Relaxed structures from a DFT study of these cases:
- a 2-atom Nb cluster on bare Si(100), with buckled dimers (p(2×2))
- a single Nb adatom on bare Si(100), with buckled dimers (p(2×2))
- a 3-atom Nb cluster on bare Si(100), with buckled dimers (p(2×2))
- a 4-atom Nb cluster on bare Si(100), with buckled dimers (p(2×2))
- a 5-atom Nb cluster on bare Si(100), with buckled dimers (p(2×2))
- a 6-atom Nb cluster on bare Si(100), with buckled dimers (p(2×2))

They can include metastable forms and reference structures, such as a clean host or a free molecule. Learned potentials proposed many of the starting structures, and made any amorphous part.

A slab (H16Nb3Si56, net moment 1 μB), relaxed in r2SCAN+rVV10 with the first 32 atoms held:
75
Lattice="10.8715 0 0 0 10.8715 0 0 0 27.7" pbc="T T F"
H 0.814 0.798 2.007
H 6.227 0.815 2
H 1.92 1.904 2.007
H 7.338 1.927 2
H 3.515 3.532 2.007
H 8.969 3.509 2
H 4.622 4.638 2.007
H 10.08 4.621 2
H 6.25 6.233 2.007
H 0.791 6.251 2
H 7.356 7.34 2.007
H 1.903 7.362 2
H 3.533 8.945 2
H 8.951 8.968 2.007
H 4.644 10.056 2
H 10.057 10.074 2.007
Si 0 0 2.928
Si 5.436 0 2.928
Si 2.718 2.718 2.928
Si 8.154 2.718 2.928
Si 0 5.436 2.928
Si 5.436 5.436 2.928
Si 2.718 8.154 2.928
Si 8.154 8.154 2.928
Si 4.077 1.359 4.287
Si 9.513 1.359 4.287
Si 1.359 4.077 4.287
Si 6.795 4.077 4.287
Si 4.077 6.795 4.287
Si 9.513 6.795 4.287
Si 1.359 9.513 4.287
Si 6.795 9.513 4.287
Si 8.122 0.037 5.65
Si 5.469 2.686 5.646
Si 10.855 2.712 5.641
Si 2.727 5.443 5.621
Si 8.145 5.434 5.65
Si 10.87 8.161 5.636
Si 5.406 8.187 5.656
Si 2.749 10.846 5.652
Si 1.36 1.335 6.934
Si 4.088 4.062 6.916
Si 9.494 9.539 6.932
Si 9.429 3.995 7.035
Si 6.765 6.803 6.952
Si 1.447 6.878 6.991
Si 6.771 1.343 7.124
Si 4.127 9.568 7.122
Si 0.162 5.298 8.095
Si 2.839 2.591 8.22
Si 8.091 8.216 8.238
Si 10.85 0.017 8.258
Si 5.424 5.412 8.256
Si 2.74 8.208 8.483
Si 5.46 0.013 8.628
Si 8.097 2.696 8.574
Si 1.524 3.943 9.532
Si 4.076 6.674 9.727
Si 1.205 9.547 9.745
Si 9.545 1.225 9.796
Si 6.622 4.148 9.821
Si 4.081 1.511 9.871
Si 9.207 7.048 9.861
Si 6.997 9.519 9.876
Nb 9.845 4.584 10.223
Nb 0.84 6.476 10.3
Si 6.097 7.488 10.664
Si 2.171 0.525 10.868
Si 0.488 2.26 10.989
Si 3.197 4.883 11.067
Si 7.641 5.864 11.213
Si 10.385 8.63 11.172
Si 5.003 3.192 11.323
Si 8.704 10.426 11.353
Nb 0.883 4.521 12.05

A slab (H16Nb3Si56), relaxed in PBEsol with the first 32 atoms held:
75
Lattice="10.8715 0 0 0 10.8715 0 0 0 27.7" pbc="T T F"
H 0.814 0.798 2.007
H 6.227 0.815 2
H 1.92 1.904 2.007
H 7.338 1.927 2
H 3.515 3.532 2.007
H 8.969 3.509 2
H 4.622 4.638 2.007
H 10.08 4.621 2
H 6.25 6.233 2.007
H 0.791 6.251 2
H 7.356 7.34 2.007
H 1.903 7.362 2
H 3.533 8.945 2
H 8.951 8.968 2.007
H 4.644 10.056 2
H 10.057 10.074 2.007
Si 0 0 2.928
Si 5.436 0 2.928
Si 2.718 2.718 2.928
Si 8.154 2.718 2.928
Si 0 5.436 2.928
Si 5.436 5.436 2.928
Si 2.718 8.154 2.928
Si 8.154 8.154 2.928
Si 4.077 1.359 4.287
Si 9.513 1.359 4.287
Si 1.359 4.077 4.287
Si 6.795 4.077 4.287
Si 4.077 6.795 4.287
Si 9.513 6.795 4.287
Si 1.359 9.513 4.287
Si 6.795 9.513 4.287
Si 8.13 0.007 5.646
Si 5.42 2.713 5.639
Si 10.857 2.75 5.648
Si 2.681 5.472 5.634
Si 8.144 5.462 5.634
Si 0.03 8.129 5.645
Si 5.394 8.198 5.637
Si 2.737 10.856 5.64
Si 1.365 1.352 6.921
Si 4.028 4.084 6.91
Si 6.77 6.839 6.917
Si 9.514 9.489 6.923
Si 6.633 1.23 7.028
Si 9.629 4.261 7.018
Si 1.451 6.882 7.103
Si 4.007 9.464 7.099
Si 8.485 2.399 7.806
Si 2.729 2.697 8.248
Si 5.361 5.484 8.175
Si 8.141 8.165 8.244
Si 0.172 10.692 8.2
Si 0.11 5.565 8.511
Si 5.319 10.741 8.576
Si 2.75 8.161 8.678
Si 9.669 1.196 9.403
Si 6.563 4.156 9.598
Si 1.388 3.954 9.73
Si 9.416 6.889 9.739
Si 3.95 1.425 9.806
Nb 7.048 1.657 9.803
Nb 9.189 3.834 9.849
Si 6.851 9.351 9.803
Si 4.347 6.771 9.862
Si 1.291 9.615 9.92
Si 3.544 4.652 10.53
Si 8.675 10.454 10.946
Si 0.384 2.153 10.993
Si 7.687 5.73 10.961
Si 10.298 8.662 11.103
Si 5.152 3.059 11.198
Si 2.223 0.535 11.261
Si 6.092 7.587 11.349
Nb 8.796 2.026 11.711

A slab (H16Nb3Si56, net moment 1 μB), relaxed in rev-vdW-DF2 with the first 32 atoms held:
75
Lattice="10.8715 0 0 0 10.8715 0 0 0 27.7" pbc="T T F"
H 0.814 0.798 2.007
H 6.227 0.815 2
H 1.92 1.904 2.007
H 7.338 1.927 2
H 3.515 3.532 2.007
H 8.969 3.509 2
H 4.622 4.638 2.007
H 10.08 4.621 2
H 6.25 6.233 2.007
H 0.791 6.251 2
H 7.356 7.34 2.007
H 1.903 7.362 2
H 3.533 8.945 2
H 8.951 8.968 2.007
H 4.644 10.056 2
H 10.057 10.074 2.007
Si 0 0 2.928
Si 5.436 0 2.928
Si 2.718 2.718 2.928
Si 8.154 2.718 2.928
Si 0 5.436 2.928
Si 5.436 5.436 2.928
Si 2.718 8.154 2.928
Si 8.154 8.154 2.928
Si 4.077 1.359 4.287
Si 9.513 1.359 4.287
Si 1.359 4.077 4.287
Si 6.795 4.077 4.287
Si 4.077 6.795 4.287
Si 9.513 6.795 4.287
Si 1.359 9.513 4.287
Si 6.795 9.513 4.287
Si 0.012 2.718 5.649
Si 5.409 2.723 5.648
Si 8.144 5.467 5.649
Si 8.161 10.852 5.648
Si 2.693 5.463 5.656
Si 0.035 8.123 5.667
Si 5.405 8.183 5.657
Si 2.746 10.842 5.667
Si 6.667 1.237 6.998
Si 1.385 1.351 6.965
Si 4.037 4.087 6.964
Si 9.637 4.219 7.002
Si 6.784 6.84 6.965
Si 9.524 9.482 6.969
Si 1.444 6.856 7.136
Si 4.021 9.44 7.139
Si 8.14 2.73 8.039
Si 5.379 5.493 8.232
Si 2.709 2.72 8.312
Si 8.15 8.166 8.319
Si 0.135 10.74 8.262
Si 0.09 5.531 8.556
Si 5.354 10.778 8.572
Si 2.748 8.132 8.744
Si 9.591 1.272 9.454
Si 6.675 4.182 9.626
Si 3.934 1.401 9.831
Si 9.475 6.937 9.829
Si 1.448 3.992 9.853
Si 4.276 6.642 9.947
Si 6.867 9.395 9.878
Nb 7.023 1.558 10.028
Nb 9.324 3.861 10.023
Si 1.257 9.621 9.971
Si 0.422 2.119 11.085
Si 5.154 3.101 11.102
Si 7.769 5.722 11.084
Si 8.752 10.44 11.078
Si 3.325 4.788 11.232
Si 10.378 8.613 11.344
Si 2.262 0.498 11.353
Si 6.067 7.57 11.354
Nb 8.835 2.035 11.86

A slab (H16Nb3Si56), relaxed in PBEsol with the first 32 atoms held:
75
Lattice="10.8715 0 0 0 10.8715 0 0 0 27.7" pbc="T T F"
H 0.814 0.798 2.007
H 6.227 0.815 2
H 1.92 1.904 2.007
H 7.338 1.927 2
H 3.515 3.532 2.007
H 8.969 3.509 2
H 4.622 4.638 2.007
H 10.08 4.621 2
H 6.25 6.233 2.007
H 0.791 6.251 2
H 7.356 7.34 2.007
H 1.903 7.362 2
H 3.533 8.945 2
H 8.951 8.968 2.007
H 4.644 10.056 2
H 10.057 10.074 2.007
Si 0 0 2.928
Si 5.436 0 2.928
Si 2.718 2.718 2.928
Si 8.154 2.718 2.928
Si 0 5.436 2.928
Si 5.436 5.436 2.928
Si 2.718 8.154 2.928
Si 8.154 8.154 2.928
Si 4.077 1.359 4.287
Si 9.513 1.359 4.287
Si 1.359 4.077 4.287
Si 6.795 4.077 4.287
Si 4.077 6.795 4.287
Si 9.513 6.795 4.287
Si 1.359 9.513 4.287
Si 6.795 9.513 4.287
Si 8.133 0.033 5.628
Si 5.469 2.703 5.643
Si 2.704 5.434 5.614
Si 0.002 8.146 5.636
Si 5.45 8.141 5.645
Si 2.725 10.863 5.636
Si 10.821 2.763 5.659
Si 8.188 5.401 5.651
Si 1.336 1.369 6.918
Si 4.09 4.088 6.911
Si 9.457 9.493 6.917
Si 1.283 6.704 7.003
Si 6.819 6.758 6.953
Si 4.121 9.538 7.002
Si 6.918 1.471 7.068
Si 9.504 4.104 7.148
Si 10.787 0.011 8.222
Si 2.708 2.752 8.212
Si 2.761 7.987 8.247
Si 5.577 0.028 8.309
Si 5.472 5.388 8.276
Si 8.144 8.135 8.294
Si 8.184 2.781 8.635
Si 10.835 5.475 8.569
Si 1.08 9.187 9.48
Si 4.209 1.518 9.612
Si 2.018 0.498 9.655
Si 1.417 4.005 9.749
Si 4.155 6.712 9.688
Si 6.818 9.444 9.726
Si 9.682 1.319 9.84
Si 6.574 4.071 9.916
Si 9.469 6.986 9.896
Nb 3.871 9.622 9.92
Si 7.251 6.287 10.454
Si 3.287 4.86 10.847
Si 8.755 10.263 10.785
Si 0.816 2.058 10.987
Si 5.603 7.911 11.187
Si 4.841 3.09 11.332
Si 10.457 8.688 11.317
Nb 2.134 9.601 11.803
Nb 3.026 1.062 11.879

A slab (H16Nb3Si56, net moment 1 μB), relaxed in rev-vdW-DF2 with the first 32 atoms held:
75
Lattice="10.8715 0 0 0 10.8715 0 0 0 27.7" pbc="T T F"
H 0.814 0.798 2.007
H 6.227 0.815 2
H 1.92 1.904 2.007
H 7.338 1.927 2
H 3.515 3.532 2.007
H 8.969 3.509 2
H 4.622 4.638 2.007
H 10.08 4.621 2
H 6.25 6.233 2.007
H 0.791 6.251 2
H 7.356 7.34 2.007
H 1.903 7.362 2
H 3.533 8.945 2
H 8.951 8.968 2.007
H 4.644 10.056 2
H 10.057 10.074 2.007
Si 0 0 2.928
Si 5.436 0 2.928
Si 2.718 2.718 2.928
Si 8.154 2.718 2.928
Si 0 5.436 2.928
Si 5.436 5.436 2.928
Si 2.718 8.154 2.928
Si 8.154 8.154 2.928
Si 4.077 1.359 4.287
Si 9.513 1.359 4.287
Si 1.359 4.077 4.287
Si 6.795 4.077 4.287
Si 4.077 6.795 4.287
Si 9.513 6.795 4.287
Si 1.359 9.513 4.287
Si 6.795 9.513 4.287
Si 8.135 0.031 5.64
Si 5.466 2.707 5.648
Si 2.704 5.431 5.63
Si 10.867 8.147 5.645
Si 10.826 2.759 5.676
Si 8.188 5.404 5.671
Si 5.455 8.138 5.668
Si 2.722 10.87 5.651
Si 4.089 4.081 6.936
Si 9.456 9.493 6.942
Si 1.337 1.371 6.953
Si 1.274 6.705 7.023
Si 6.824 6.756 6.997
Si 4.124 9.548 7.027
Si 6.922 1.487 7.081
Si 9.512 4.105 7.179
Si 5.585 0.056 8.341
Si 2.723 2.737 8.263
Si 5.481 5.364 8.299
Si 2.735 8 8.289
Si 8.17 8.123 8.338
Si 10.807 10.86 8.26
Si 10.847 5.467 8.628
Si 8.195 2.779 8.68
Si 1.093 9.204 9.557
Si 4.231 1.533 9.696
Si 4.119 6.66 9.684
Si 6.884 9.5 9.745
Si 2.065 0.496 9.82
Si 1.459 4.008 9.827
Si 9.685 1.284 9.893
Si 6.612 4.13 9.967
Si 9.452 6.97 9.969
Nb 3.94 9.586 9.962
Si 3.277 4.895 11.015
Si 7.435 6.139 11.042
Si 8.741 10.3 10.994
Si 0.799 2.074 11.072
Si 5.648 7.882 11.053
Si 4.91 3.103 11.429
Si 10.482 8.654 11.402
Nb 2.229 9.551 11.914
Nb 3.058 1.065 12.012

A slab (H16Nb4Si56, net moment 2 μB), relaxed in r2SCAN+rVV10 with the first 32 atoms held:
76
Lattice="10.8715 0 0 0 10.8715 0 0 0 27.7" pbc="T T F"
H 0.814 0.798 2.007
H 6.227 0.815 2
H 1.92 1.904 2.007
H 7.338 1.927 2
H 3.515 3.532 2.007
H 8.969 3.509 2
H 4.622 4.638 2.007
H 10.08 4.621 2
H 6.25 6.233 2.007
H 0.791 6.251 2
H 7.356 7.34 2.007
H 1.903 7.362 2
H 3.533 8.945 2
H 8.951 8.968 2.007
H 4.644 10.056 2
H 10.057 10.074 2.007
Si 0 0 2.928
Si 5.436 0 2.928
Si 2.718 2.718 2.928
Si 8.154 2.718 2.928
Si 0 5.436 2.928
Si 5.436 5.436 2.928
Si 2.718 8.154 2.928
Si 8.154 8.154 2.928
Si 4.077 1.359 4.287
Si 9.513 1.359 4.287
Si 1.359 4.077 4.287
Si 6.795 4.077 4.287
Si 4.077 6.795 4.287
Si 9.513 6.795 4.287
Si 1.359 9.513 4.287
Si 6.795 9.513 4.287
Si 5.471 2.679 5.646
Si 10.843 2.729 5.639
Si 2.728 5.446 5.624
Si 8.141 5.431 5.635
Si 8.149 0.008 5.654
Si 0.018 8.15 5.653
Si 5.406 8.185 5.658
Si 2.748 10.843 5.659
Si 1.349 1.353 6.91
Si 4.115 4.086 6.901
Si 6.786 6.81 6.933
Si 9.453 4.051 7.022
Si 1.458 6.853 7.033
Si 9.523 9.527 6.968
Si 6.761 1.294 7.092
Si 4.094 9.528 7.125
Si 2.726 2.729 8.159
Si 10.811 5.56 8.223
Si 0.038 0.014 8.295
Si 5.44 5.442 8.254
Si 8.081 8.223 8.26
Si 8.11 2.646 8.479
Si 2.779 8.144 8.547
Si 5.449 10.84 8.606
Si 9.5 6.965 9.587
Si 3.954 1.487 9.673
Si 1.448 3.977 9.658
Si 6.733 4.16 9.732
Si 9.566 1.242 9.784
Si 4.262 6.748 9.787
Si 1.291 9.543 9.773
Si 6.814 9.331 9.88
Nb 9.682 4.264 10.006
Si 7.697 6.014 10.923
Si 3.063 5.129 11
Si 8.715 10.231 10.967
Si 2.301 0.326 11.12
Si 0.343 2.39 11.058
Si 5.054 3.182 11.088
Si 10.486 8.549 11.126
Si 5.894 7.632 11.307
Nb 2.748 2.633 11.786
Nb 9.946 6.213 12.132
Nb 0.762 4.675 12.173

A slab (H16Nb4Si56), relaxed in r2SCAN+rVV10 with the first 32 atoms held:
76
Lattice="10.8715 0 0 0 10.8715 0 0 0 27.7" pbc="T T F"
H 0.814 0.798 2.007
H 6.227 0.815 2
H 1.92 1.904 2.007
H 7.338 1.927 2
H 3.515 3.532 2.007
H 8.969 3.509 2
H 4.622 4.638 2.007
H 10.08 4.621 2
H 6.25 6.233 2.007
H 0.791 6.251 2
H 7.356 7.34 2.007
H 1.903 7.362 2
H 3.533 8.945 2
H 8.951 8.968 2.007
H 4.644 10.056 2
H 10.057 10.074 2.007
Si 0 0 2.928
Si 5.436 0 2.928
Si 2.718 2.718 2.928
Si 8.154 2.718 2.928
Si 0 5.436 2.928
Si 5.436 5.436 2.928
Si 2.718 8.154 2.928
Si 8.154 8.154 2.928
Si 4.077 1.359 4.287
Si 9.513 1.359 4.287
Si 1.359 4.077 4.287
Si 6.795 4.077 4.287
Si 4.077 6.795 4.287
Si 9.513 6.795 4.287
Si 1.359 9.513 4.287
Si 6.795 9.513 4.287
Si 8.145 0.025 5.646
Si 5.457 2.699 5.642
Si 8.184 5.42 5.641
Si 5.409 8.158 5.624
Si 2.725 10.854 5.647
Si 10.86 2.736 5.652
Si 2.688 5.464 5.668
Si 0.03 8.12 5.656
Si 1.347 1.347 6.944
Si 4.068 4.051 6.915
Si 6.766 6.77 6.895
Si 9.537 9.534 6.907
Si 6.853 1.415 7.062
Si 9.619 4.188 7.083
Si 1.333 6.79 7.137
Si 4.007 9.422 7.051
Si 8.123 8.177 8.133
Si 2.613 2.806 8.236
Si 5.428 5.405 8.224
Si 10.862 10.869 8.289
Si 5.253 0.036 8.351
Si 8.278 2.856 8.439
Si 2.663 8.119 8.577
Si 0.051 5.46 8.671
Si 3.898 1.456 9.595
Si 6.93 9.514 9.627
Si 4.026 6.499 9.715
Si 9.335 7.016 9.749
Si 9.807 1.498 9.756
Si 6.746 4.238 9.779
Nb 6.673 1.405 9.946
Si 1.529 3.985 9.947
Si 1.264 9.638 9.86
Si 5.642 7.758 10.812
Si 8.589 10.735 10.891
Si 4.999 3.084 10.997
Si 7.592 6.044 11.143
Nb 4.755 10.151 11.074
Si 2.342 0.485 11.166
Si 10.325 8.716 11.18
Si 0.588 2.265 11.355
Si 3.26 4.898 11.389
Nb 7.863 8.523 11.822
Nb 6.531 0.311 12.378

A slab (H16Nb4Si56), relaxed in r2SCAN+rVV10 with the first 32 atoms held:
76
Lattice="10.8715 0 0 0 10.8715 0 0 0 27.7" pbc="T T F"
H 0.814 0.798 2.007
H 6.227 0.815 2
H 1.92 1.904 2.007
H 7.338 1.927 2
H 3.515 3.532 2.007
H 8.969 3.509 2
H 4.622 4.638 2.007
H 10.08 4.621 2
H 6.25 6.233 2.007
H 0.791 6.251 2
H 7.356 7.34 2.007
H 1.903 7.362 2
H 3.533 8.945 2
H 8.951 8.968 2.007
H 4.644 10.056 2
H 10.057 10.074 2.007
Si 0 0 2.928
Si 5.436 0 2.928
Si 2.718 2.718 2.928
Si 8.154 2.718 2.928
Si 0 5.436 2.928
Si 5.436 5.436 2.928
Si 2.718 8.154 2.928
Si 8.154 8.154 2.928
Si 4.077 1.359 4.287
Si 9.513 1.359 4.287
Si 1.359 4.077 4.287
Si 6.795 4.077 4.287
Si 4.077 6.795 4.287
Si 9.513 6.795 4.287
Si 1.359 9.513 4.287
Si 6.795 9.513 4.287
Si 0.008 2.718 5.628
Si 5.43 2.714 5.644
Si 8.148 5.45 5.628
Si 5.403 8.189 5.65
Si 2.748 10.845 5.65
Si 8.152 10.863 5.644
Si 2.689 5.466 5.654
Si 0.033 8.122 5.654
Si 1.38 1.351 6.932
Si 4.051 4.085 6.942
Si 6.781 6.82 6.932
Si 9.523 9.485 6.941
Si 6.733 1.296 7.026
Si 9.569 4.139 6.981
Si 1.403 6.838 7.125
Si 4.049 9.491 7.119
Si 8.165 2.731 8.209
Si 5.349 5.522 8.23
Si 0.084 10.788 8.229
Si 2.726 2.704 8.266
Si 8.137 8.165 8.266
Si 0.012 5.45 8.47
Si 5.407 10.847 8.535
Si 2.731 8.169 8.628
Si 9.646 1.227 9.604
Si 6.658 4.212 9.606
Si 1.389 3.963 9.738
Si 9.395 6.826 9.738
Si 3.93 1.394 9.797
Si 6.827 9.371 9.795
Si 4.251 6.784 9.863
Si 1.345 9.691 9.862
Nb 7.112 1.677 10.323
Nb 9.18 3.75 10.394
Si 3.228 4.899 10.899
Si 10.332 8.666 10.895
Si 0.546 2.173 11.085
Si 4.91 3.194 11.064
Si 7.604 5.987 11.086
Si 8.628 10.348 11.061
Si 2.319 0.47 11.335
Si 5.902 7.761 11.334
Nb 9.123 1.734 12.128
Nb 7.165 3.695 12.131

A slab (H16Nb4Si56), relaxed in r2SCAN+rVV10 with the first 32 atoms held:
76
Lattice="10.8715 0 0 0 10.8715 0 0 0 27.7" pbc="T T F"
H 0.814 0.798 2.007
H 6.227 0.815 2
H 1.92 1.904 2.007
H 7.338 1.927 2
H 3.515 3.532 2.007
H 8.969 3.509 2
H 4.622 4.638 2.007
H 10.08 4.621 2
H 6.25 6.233 2.007
H 0.791 6.251 2
H 7.356 7.34 2.007
H 1.903 7.362 2
H 3.533 8.945 2
H 8.951 8.968 2.007
H 4.644 10.056 2
H 10.057 10.074 2.007
Si 0 0 2.928
Si 5.436 0 2.928
Si 2.718 2.718 2.928
Si 8.154 2.718 2.928
Si 0 5.436 2.928
Si 5.436 5.436 2.928
Si 2.718 8.154 2.928
Si 8.154 8.154 2.928
Si 4.077 1.359 4.287
Si 9.513 1.359 4.287
Si 1.359 4.077 4.287
Si 6.795 4.077 4.287
Si 4.077 6.795 4.287
Si 9.513 6.795 4.287
Si 1.359 9.513 4.287
Si 6.795 9.513 4.287
Si 8.143 0.024 5.647
Si 5.457 2.697 5.641
Si 8.184 5.422 5.642
Si 5.413 8.157 5.619
Si 2.722 10.856 5.642
Si 10.858 2.738 5.65
Si 2.687 5.469 5.661
Si 0.034 8.118 5.654
Si 1.347 1.35 6.943
Si 4.07 4.06 6.905
Si 6.772 6.777 6.9
Si 9.542 9.533 6.906
Si 4.009 9.421 7.036
Si 6.858 1.421 7.069
Si 9.622 4.192 7.086
Si 1.337 6.79 7.143
Si 8.125 8.19 8.138
Si 2.618 2.813 8.221
Si 5.427 5.409 8.218
Si 10.865 10.869 8.286
Si 5.239 0.024 8.36
Si 8.278 2.85 8.426
Si 2.682 8.12 8.578
Si 0.055 5.459 8.676
Si 3.911 1.495 9.593
Si 4.034 6.485 9.731
Si 9.338 7.018 9.745
Si 6.936 9.501 9.662
Si 9.801 1.487 9.756
Si 6.74 4.229 9.761
Si 1.527 3.97 9.941
Si 1.283 9.649 9.85
Nb 6.676 1.401 9.951
Si 5.667 7.724 10.841
Nb 4.697 10.107 10.941
Si 8.582 10.734 10.919
Si 5.019 3.081 11.03
Si 7.599 6.017 11.122
Si 2.341 0.513 11.157
Si 10.343 8.735 11.177
Si 0.572 2.269 11.346
Si 3.261 4.882 11.38
Nb 7.901 8.479 11.809
Nb 6.441 0.282 12.302

A slab (H16Nb4Si56), relaxed in PBEsol with the first 32 atoms held:
76
Lattice="10.8715 0 0 0 10.8715 0 0 0 27.7" pbc="T T F"
H 0.814 0.798 2.007
H 6.227 0.815 2
H 1.92 1.904 2.007
H 7.338 1.927 2
H 3.515 3.532 2.007
H 8.969 3.509 2
H 4.622 4.638 2.007
H 10.08 4.621 2
H 6.25 6.233 2.007
H 0.791 6.251 2
H 7.356 7.34 2.007
H 1.903 7.362 2
H 3.533 8.945 2
H 8.951 8.968 2.007
H 4.644 10.056 2
H 10.057 10.074 2.007
Si 0 0 2.928
Si 5.436 0 2.928
Si 2.718 2.718 2.928
Si 8.154 2.718 2.928
Si 0 5.436 2.928
Si 5.436 5.436 2.928
Si 2.718 8.154 2.928
Si 8.154 8.154 2.928
Si 4.077 1.359 4.287
Si 9.513 1.359 4.287
Si 1.359 4.077 4.287
Si 6.795 4.077 4.287
Si 4.077 6.795 4.287
Si 9.513 6.795 4.287
Si 1.359 9.513 4.287
Si 6.795 9.513 4.287
Si 0.014 2.717 5.617
Si 5.431 2.708 5.645
Si 8.149 5.455 5.617
Si 5.401 8.187 5.643
Si 2.746 10.841 5.644
Si 8.149 10.862 5.645
Si 2.689 5.467 5.653
Si 0.036 8.12 5.653
Si 1.373 1.343 6.923
Si 4.048 4.081 6.938
Si 6.776 6.813 6.922
Si 9.52 9.48 6.936
Si 6.722 1.282 7.027
Si 9.582 4.15 6.951
Si 1.407 6.84 7.126
Si 4.036 9.476 7.108
Si 8.183 2.747 8.153
Si 5.353 5.507 8.229
Si 0.069 10.79 8.229
Si 2.725 2.692 8.254
Si 8.128 8.162 8.253
Si 0.014 5.451 8.463
Si 5.387 10.823 8.509
Si 2.73 8.167 8.633
Si 9.602 1.294 9.532
Si 6.726 4.165 9.532
Si 1.384 3.953 9.72
Si 9.389 6.823 9.721
Si 3.909 1.356 9.771
Si 6.792 9.346 9.77
Si 4.282 6.793 9.86
Si 1.355 9.717 9.86
Nb 7.041 1.606 10.184
Nb 9.22 3.785 10.384
Si 3.312 4.835 10.766
Si 10.274 8.744 10.777
Si 4.954 3.127 10.992
Si 8.561 10.392 10.992
Si 0.516 2.189 11.069
Si 7.625 5.951 11.067
Si 2.289 0.497 11.349
Si 5.935 7.726 11.348
Nb 9.084 1.757 12.048
Nb 7.192 3.648 12.048

A slab (H16Nb4Si56, net moment 1 μB), relaxed in rev-vdW-DF2 with the first 32 atoms held:
76
Lattice="10.8715 0 0 0 10.8715 0 0 0 27.7" pbc="T T F"
H 0.814 0.798 2.007
H 6.227 0.815 2
H 1.92 1.904 2.007
H 7.338 1.927 2
H 3.515 3.532 2.007
H 8.969 3.509 2
H 4.622 4.638 2.007
H 10.08 4.621 2
H 6.25 6.233 2.007
H 0.791 6.251 2
H 7.356 7.34 2.007
H 1.903 7.362 2
H 3.533 8.945 2
H 8.951 8.968 2.007
H 4.644 10.056 2
H 10.057 10.074 2.007
Si 0 0 2.928
Si 5.436 0 2.928
Si 2.718 2.718 2.928
Si 8.154 2.718 2.928
Si 0 5.436 2.928
Si 5.436 5.436 2.928
Si 2.718 8.154 2.928
Si 8.154 8.154 2.928
Si 4.077 1.359 4.287
Si 9.513 1.359 4.287
Si 1.359 4.077 4.287
Si 6.795 4.077 4.287
Si 4.077 6.795 4.287
Si 9.513 6.795 4.287
Si 1.359 9.513 4.287
Si 6.795 9.513 4.287
Si 0.01 2.719 5.642
Si 8.15 5.447 5.64
Si 8.156 10.859 5.649
Si 5.431 2.713 5.653
Si 2.691 5.464 5.667
Si 0.036 8.119 5.665
Si 5.403 8.185 5.664
Si 2.751 10.841 5.661
Si 1.375 1.343 6.949
Si 6.729 1.281 7.032
Si 4.056 4.082 6.964
Si 9.585 4.153 7.006
Si 6.789 6.82 6.955
Si 9.523 9.484 6.955
Si 1.41 6.835 7.15
Si 4.04 9.477 7.144
Si 8.17 2.722 8.226
Si 2.732 2.69 8.288
Si 5.36 5.516 8.269
Si 8.157 8.149 8.292
Si 0.106 10.758 8.257
Si 10.87 5.476 8.532
Si 5.417 10.837 8.558
Si 2.707 8.179 8.685
Si 9.638 1.235 9.586
Si 6.703 4.17 9.602
Si 3.908 1.345 9.819
Si 1.406 3.969 9.762
Si 9.476 6.948 9.818
Si 6.836 9.352 9.815
Si 4.261 6.789 9.907
Si 1.239 9.624 9.945
Nb 7.121 1.614 10.378
Nb 9.21 3.747 10.441
Si 3.263 4.879 10.932
Si 0.567 2.179 11.121
Si 4.926 3.127 11.086
Si 7.691 5.981 11.109
Si 8.659 10.285 11.074
Si 2.3 0.422 11.38
Si 5.929 7.742 11.401
Si 10.419 8.57 11.361
Nb 9.15 1.684 12.126
Nb 7.176 3.695 12.135

A slab (H16Nb5Si56, net moment 1 μB), relaxed in r2SCAN+rVV10 with the first 32 atoms held:
77
Lattice="10.8715 0 0 0 10.8715 0 0 0 27.7" pbc="T T F"
H 0.814 0.798 2.007
H 6.227 0.815 2
H 1.92 1.904 2.007
H 7.338 1.927 2
H 3.515 3.532 2.007
H 8.969 3.509 2
H 4.622 4.638 2.007
H 10.08 4.621 2
H 6.25 6.233 2.007
H 0.791 6.251 2
H 7.356 7.34 2.007
H 1.903 7.362 2
H 3.533 8.945 2
H 8.951 8.968 2.007
H 4.644 10.056 2
H 10.057 10.074 2.007
Si 0 0 2.928
Si 5.436 0 2.928
Si 2.718 2.718 2.928
Si 8.154 2.718 2.928
Si 0 5.436 2.928
Si 5.436 5.436 2.928
Si 2.718 8.154 2.928
Si 8.154 8.154 2.928
Si 4.077 1.359 4.287
Si 9.513 1.359 4.287
Si 1.359 4.077 4.287
Si 6.795 4.077 4.287
Si 4.077 6.795 4.287
Si 9.513 6.795 4.287
Si 1.359 9.513 4.287
Si 6.795 9.513 4.287
Si 0.005 2.733 5.642
Si 5.425 2.715 5.636
Si 8.146 5.454 5.629
Si 5.41 8.166 5.646
Si 8.197 10.831 5.636
Si 2.731 10.861 5.637
Si 2.678 5.476 5.658
Si 0.035 8.119 5.666
Si 1.391 1.373 6.949
Si 4.054 4.103 6.933
Si 6.77 1.28 6.951
Si 9.57 4.17 6.998
Si 6.784 6.807 6.957
Si 9.559 9.482 6.99
Si 3.995 9.451 7.059
Si 1.38 6.83 7.157
Si 8.153 2.726 8.171
Si 2.686 2.789 8.284
Si 5.34 5.512 8.255
Si 8.145 8.147 8.292
Si 0.134 10.811 8.277
Si 5.417 10.781 8.355
Si 10.825 5.491 8.546
Si 2.705 8.188 8.635
Si 9.549 1.22 9.553
Si 4.066 1.452 9.638
Si 6.559 4.038 9.592
Si 1.381 4.027 9.8
Si 4.162 6.738 9.847
Si 6.743 9.33 9.758
Si 9.384 6.919 9.864
Si 1.287 9.639 9.942
Nb 6.766 1.453 10.129
Nb 9.128 3.704 10.368
Si 8.548 10.373 10.898
Si 0.484 2.178 11.074
Si 7.521 5.869 11.071
Si 2.414 0.563 11.204
Si 2.901 5.221 11.191
Si 4.463 3.537 11.257
Si 5.855 7.685 11.28
Si 10.324 8.702 11.278
Nb 4.924 1.271 12.028
Nb 8.992 1.764 12.101
Nb 6.927 3.46 12.093
